We ran rev-vdW-DF2 on Rh(acac)(cod) adsorbed on Rh(111) precovered with 0.6 acac per nm² (1.57 nm² cell, acac: acetylacetonate, cod: 1,5-cyclooctadiene) and found that its longest Rh-C bond length within the adsorbate is 2.15 Å.